DFT results

At the DFT (LDA) level, tetragonal HfTaAl2 (space group P4/mmm, no. 123) shows a calculated bandgap of 0.00 eV.
According to DFT-PBEsol, rhombohedral Ga2Al5P4Sb3 (space group R3m, no. 160) (+1.5% equibiaxial strain in (11-20)) has a calculated bandgap of 0.00 eV.
At the HISS+SOC level, orthorhombic SrCaSb2O4Cl2 (space group Amm2, no. 38) shows a calculated bandgap of 4.75 eV.
According to M06, monoclinic Be2Zn2Te3Se (space group Pm, no. 6) has a calculated bandgap of 3.08 eV.
According to OFR2, tetragonal SrRu2Si2 (space group I4/mmm, no. 139) has a calculated bandgap of 0.00 eV.
According to DFT-HSE06, tetragonal InGeGaTe3 (space group I4mm, no. 107) (+2% equibiaxial strain in (100)) has a calculated bandgap of 0.00 eV.
At the PBE0-1/3 level, monoclinic Ag2HgSnS3Se (space group Cm, no. 8) (uniaxially strained by +1% along [010]) shows a calculated bandgap of 1.99 eV.
According to DFT-HSE06, RbK2ReO4 (space group I-4) (+1.6% biaxial strain in the (001) plane, other dimensions held) has a calculated bandgap of 3.38 eV.
According to r²SCAN+D3(BJ)-ATM, rhombohedral AgLiSn2Br6 (space group R3, no. 146) has a calculated bandgap of 2.98 eV.
At the DFT-HSE06 level, trigonal InAl3Bi4 (space group P3m1, no. 156) shows a calculated bandgap of 0.00 eV.
At the TM level, rhombohedral Ti2CuAl3 (space group R-3m, no. 166) (+2.25% equibiaxial strain in (11-20)) shows a calculated bandgap of 0.00 eV.
According to DFT-HSE06, Na2InGaSe4 (space group I-4) has a calculated bandgap of 2.57 eV.
According to DFT-HSE06, tetragonal AuAg3 (space group I4/mmm, no. 139) (-1% equibiaxial strain in (001)) has a calculated bandgap of 0.00 eV.
At the DD-RSH-CAM level, rhombohedral LaZnPO (space group R-3m, no. 166) (lattice fixed to that of YZnPO) shows a calculated bandgap of 2.18 eV. In the lab, unstrained LaZnPO (phase not stated) shows an optical gap of 1.7 eV (direct allowed; weak absorption tail below 3 eV, assigned with bulk data and calculations, optical absorption).
At the r²SCAN+rVV10+SOC level, rhombohedral Sn4SiGe3 (space group R3m, no. 160) shows a calculated bandgap of 0.00 eV.
According to mTASK, Cs2Li3H5 (space group C2/m) has a calculated bandgap of 6.67 eV.